Formula & Case & Method & Remark & Result \\
\hline
AlGaSeTe$_{2}$ monolayer (α-In$_{2}$Se$_{3}$ type, Te-Al-Se-Ga-Te bottom to top) & AbCaB (6-fold/6-fold, centred middle anion) vs. polar phase with 4-fold metal at bottom, variable cell & DFT (PBEsol) & not checked against measurements; the gap closes away from the polar form, so it's sensitive to the k-mesh; the polar form is unstable & total energy referenced to the polar state 127.17 meV per 5-atom cell \\
GaInSSe$_{2}$ monolayer (α-In$_{2}$Se$_{3}$ type, Se-Ga-S-In-Se bottom to top) & ref. polar phase with the 4-coordinated metal on the bottom, AbCaB stacking with both metals 6-coordinated and the central anion centred, polar-phase lattice constant & DFT (PBEsol) & not checked against measurements & total energy referenced to the polar state 599.26 meV per 5-atom cell \\
1L GaInTe$_{3}$ (α-In$_{2}$Se$_{3}$ prototype, bottom→top Te-Ga-Te-In-Te) & polar form taken as the one with the 4-coordinated metal below, here a different polar stacking, AbBaC, on its own optimized lattice & DFT-LDA & not checked against measurements; the gap closes away from the polar form, so it's sensitive to the k-mesh & total energy referenced to the polar state 16.64 meV per 5-atom cell \\
Ga$_{2}$Te$_{3}$ monolayer in the α-In$_{2}$Se$_{3}$ structural family & in a form with one fourfold metal, as in the polar form, but sheared, on its own relaxed lattice & r2SCAN+rVV10 & not checked against measurements; the gap closes away from the polar form, so it's sensitive to the k-mesh; the polar form is unstable & total energy referenced to the polar state -3.85 meV per 5-atom cell \\
GaInSe$_{2}$Te monolayer (α-In$_{2}$Se$_{3}$ type, Se-Ga-Te-In-Se bottom to top) & reversed polarity (4-fold metal at top), cell clamped to the polar one (4-fold metal at bottom) & HSE06 on r2SCAN+rVV10 geometries & not checked against measurements & total energy referenced to the polar state 255.10 meV per 5-atom cell; vacuum-to-vacuum electrostatic potential step (top minus bottom) 1.059 V \\
monolayer Al$_{2}$Se$_{2}$Te in the α-In$_{2}$Se$_{3}$ structure with atomic sequence Se–Al–Se–Al–Te from bottom to top & ref. polar phase with the 4-coordinated metal on the bottom, AbCaB stacking with both metals 6-coordinated and the central anion centred, polar-phase lattice constant & DFT (r2SCAN) & not checked against measurements & total energy referenced to the polar state 527.01 meV per 5-atom cell \\
AlGaSe$_{2}$Te monolayer (α-In$_{2}$Se$_{3}$ type, Se-Al-Te-Ga-Se bottom to top) & ref. polar phase with the 4-coordinated metal on the bottom, AbCaB stacking with both metals 6-coordinated and the central anion centred, polar-phase lattice constant & DFT (PBEsol) & not checked against measurements; rough, as the gap is nearly or fully closed; the gap closes away from the polar form, so it's sensitive to the k-mesh; the polar form is unstable & total energy referenced to the polar state -219.53 meV per 5-atom cell \\
GaInS$_{2}$Se monolayer (α-In$_{2}$Se$_{3}$ type, S-Ga-Se-In-S bottom to top) & ref. polar phase with the 4-coordinated metal on the bottom, AbCaB stacking with both metals 6-coordinated and the central anion centred, polar-phase lattice constant & DFT (PBEsol) & not checked against measurements & total energy referenced to the polar state 255.08 meV per 5-atom cell \\
Ga$_{2}$Se$_{3}$ monolayer in the α-In$_{2}$Se$_{3}$ structural family & in a form with both metals fourfold, on the polar form's lattice & r2SCAN+rVV10 & not checked against measurements & total energy referenced to the polar state 35.32 meV per 5-atom cell \\
Al$_{2}$SSe$_{2}$ monolayer, α-In$_{2}$Se$_{3}$ structure, selenium-aluminum-sulfur-aluminum-selenium from the bottom & 6-fold metals, middle anion centred, AbCaB, polar-phase lattice parameters & DFT (r2SCAN) & not checked against measurements & total energy referenced to the polar state 506.37 meV per 5-atom cell \\
α-In$_{2}$Se$_{3}$-type In$_{2}$SeTe$_{2}$ monolayer ordered Se-In-Te-In-Te upward & AbBaC stacking (polar) at the polar form's lattice, energy zero at the polar form with the 4-fold metal below & r2SCAN+rVV10 & not checked against measurements; rough, as the gap is nearly or fully closed & total energy referenced to the polar state 2.50 meV per 5-atom cell \\
1L AlGaTe$_{3}$ (α-In$_{2}$Se$_{3}$ prototype, bottom→top Te-Al-Te-Ga-Te) & the polar form is the one with its fourfold metal below, in a form with sixfold metals and the middle anion off-centre, on the polar form's lattice & DFT-LDA & not checked against measurements; rough, as the gap is nearly or fully closed; the gap closes away from the polar form, so it's sensitive to the k-mesh; the polar form is unstable & total energy referenced to the polar state -117.82 meV per 5-atom cell \\
In$_{2}$SSe$_{2}$ monolayer, α-In$_{2}$Se$_{3}$ structure, selenium-indium-sulfur-indium-selenium from the bottom & 6-fold metals, middle anion centred, AbCaB, polar-phase lattice parameters & DFT (r2SCAN) & not checked against measurements & total energy referenced to the polar state 234.17 meV per 5-atom cell \\
monolayer In$_{2}$Se$_{2}$Te in the α-In$_{2}$Se$_{3}$ structure with atomic sequence Se–In–Se–In–Te from bottom to top & the polar form is the one with its fourfold metal below, lowest form kept from a search in a 1×1 cell, on the polar form's lattice, space group P3m1 & r2SCAN+rVV10 & not checked against measurements; rough, as the gap is nearly or fully closed; only roughly relaxed, and may have returned to the polar or another known form & total energy referenced to the polar state 8.00 meV per 5-atom cell; magnitude of the electrostatic potential step across it 0.95 V; thickness between the outermost atomic planes 6.88 Å \\